Calculated properties

AuCa2MgN (space group P4/mmm, tetragonal) was studied in PBEsol, where its formation energy equals -0.73 eV/atom.
GaPtSc2 (space group P4/mmm, tetragonal) was studied in HSE06 (remark: doubtful: it includes the strain energy of another functional's geometry), where its formation energy equals -1.04 eV/atom.